Calculated properties

Within r2SCAN+rVV10, monoclinic Sn₄SbTeSe₂ (space group No. 10) is found to have an average Bader volume of Sn of 24.3 Å3, an average Bader volume of Sb of 33.3 Å3, an average Bader volume of Te of 35.3 Å3 and an average Bader volume of Se of 29.6 Å3.
hexagonal Ba₄Au₉In₁₃ (space group No. 187) was studied in DFT-r2SCAN, where its average Bader volume of Ba equals 27.4 Å3, its average Bader volume of Au equals 28.0 Å3 and its average Bader volume of In equals 22.5 Å3.
orthorhombic Ba₄SnSbO (space group No. 63) was studied in r2SCAN+rVV10, where its average Bader volume of Ba equals 30.0 Å3, its average Bader volume of Sn equals 59.2 Å3, its average Bader volume of Sb equals 58.2 Å3 and its average Bader volume of O equals 17.1 Å3.
hexagonal dipalladium silicide (Pd₂Si) (space group No. 189) was studied in DFT-r2SCAN, where its average Bader volume of Pd equals 15.8 Å3 and its average Bader volume of Si equals 10.8 Å3.
tetragonal Cu₁₂Au₃Ga (space group No. 123) was studied in DFT-r2SCAN, where its average Bader volume of Cu equals 11.5 Å3, its average Bader volume of Au equals 18.1 Å3 and its average Bader volume of Ga equals 12.8 Å3.
Ni4Sb3Se5 (space group R3) was studied in DFT-r2SCAN, where its average Bader volume of Ni equals 12.2 Å3, its average Bader volume of Sb equals 21.6 Å3 and its average Bader volume of Se equals 21.6 Å3.
tetragonal Sr₂CaZn₃Sn₄ (space group No. 115) was studied in DFT-r2SCAN, where its average Bader volume of Sr equals 21.6 Å3, its average Bader volume of Ca equals 14.7 Å3, its average Bader volume of Zn equals 21.7 Å3 and its average Bader volume of Sn equals 36.0 Å3.
Within DFT-r2SCAN, tetragonal Co₂NiInC (space group No. 123) is found to have an average Bader volume of Co of 10.8 Å3, an average Bader volume of Ni of 10.9 Å3, an average Bader volume of In of 15.4 Å3 and an average Bader volume of C of 8.5 Å3.
Within r2SCAN+rVV10, monoclinic Cs₂CuCrS₄ (space group No. 15) is found to have an average Bader volume of Cs of 36.5 Å3, an average Bader volume of Cu of 13.0 Å3, an average Bader volume of Cr of 9.8 Å3 and an average Bader volume of S of 31.3 Å3.
Within DFT-r2SCAN, tetragonal Ca₄MgIn₅ (space group No. 123) is found to have an average Bader volume of Ca of 15.5 Å3, an average Bader volume of Mg of 8.2 Å3 and an average Bader volume of In of 40.1 Å3.
CrMnFeSb (space group F-43m) was studied in DFT-r2SCAN, where its average Bader volume of Cr equals 12.2 Å3, its average Bader volume of Mn equals 12.5 Å3, its average Bader volume of Fe equals 13.2 Å3 and its average Bader volume of Sb equals 20.9 Å3.
trigonal RbK₂TbV₂O₈ (space group No. 164) was studied in DFT-r2SCAN, where its average Bader volume of Rb equals 26.5 Å3, its average Bader volume of K equals 19.1 Å3, its average Bader volume of Tb equals 13.9 Å3, its average Bader volume of V equals 7.5 Å3 and its average Bader volume of O equals 17.6 Å3.
Within DFT-r2SCAN, monoclinic CaLa₃Ru (space group No. 8) is found to have an average Bader volume of Ca of 25.3 Å3, an average Bader volume of La of 40.6 Å3 and an average Bader volume of Ru of 34.8 Å3.
Within DFT-r2SCAN, orthorhombic BaPdIn₄ (space group No. 51) is found to have an average Bader volume of Ba of 29.3 Å3, an average Bader volume of Pd of 22.4 Å3 and an average Bader volume of In of 27.0 Å3.
cubic Zr₆PdZn (space group No. 200) was studied in DFT-r2SCAN, where its average Bader volume of Zr equals 19.0 Å3, its average Bader volume of Pd equals 27.2 Å3 and its average Bader volume of Zn equals 23.4 Å3.
monoclinic Ca₉CdO₁₀ (space group No. 12) was studied in DFT-r2SCAN, where its average Bader volume of Ca equals 11.5 Å3, its average Bader volume of Cd equals 15.4 Å3 and its average Bader volume of O equals 15.4 Å3.
Within DFT-r2SCAN, orthorhombic Au₃In₂Bi (space group No. 63) is found to have an average Bader volume of Au of 24.3 Å3, an average Bader volume of In of 20.6 Å3 and an average Bader volume of Bi of 26.9 Å3.
monoclinic Nb₄V₂C₃P₃ (space group No. 15) was studied in DFT-r2SCAN, where its average Bader volume of Nb equals 11.8 Å3, its average Bader volume of V equals 8.8 Å3, its average Bader volume of C equals 11.6 Å3 and its average Bader volume of P equals 18.1 Å3.
Within r2SCAN+rVV10, La2IBr2 (space group C2/m) is found to have an average Bader volume of La of 26.3 Å3, an average Bader volume of I of 46.9 Å3 and an average Bader volume of Br of 33.0 Å3.
tetragonal CaPdSi₃ (space group No. 107) was studied in DFT-r2SCAN, where its average Bader volume of Ca equals 13.3 Å3, its average Bader volume of Pd equals 22.2 Å3 and its average Bader volume of Si equals 17.5 Å3.
tetragonal LiPuOSe (space group No. 129) was studied in DFT-r2SCAN, where its average Bader volume of Li equals 3.5 Å3, its average Bader volume of Pu equals 19.6 Å3, its average Bader volume of O equals 12.1 Å3 and its average Bader volume of Se equals 36.2 Å3.
Within r2SCAN+rVV10, orthorhombic Y₅Sb₄Se (space group No. 71) is found to have an average Bader volume of Y of 16.7 Å3, an average Bader volume of Sb of 41.5 Å3 and an average Bader volume of Se of 34.7 Å3.
tetragonal MgAg₇In₂Sn₂ (space group No. 139) was studied in DFT-r2SCAN, where its average Bader volume of Mg equals 6.0 Å3, its average Bader volume of Ag equals 20.9 Å3, its average Bader volume of In equals 22.0 Å3 and its average Bader volume of Sn equals 26.1 Å3.
cubic Co₂ZnSn (space group No. 225) was studied in DFT-r2SCAN, where its average Bader volume of Co equals 12.6 Å3, its average Bader volume of Zn equals 11.5 Å3 and its average Bader volume of Sn equals 16.2 Å3.